| crystal | symmetry | case | functional | W–N nearest-neighbour bond length for charge +1 [Å] | W dopant offset from the lattice site at q = +1 [Å] |
|---|---|---|---|---|---|
| Al7InN8 | #8 | W at the Al position, ordered compound, not a random alloy, Wyckoff site 4b, 4 × N at d_avg = 1.90 Å | DFT (r2SCAN) | 2.00 | 0.17 |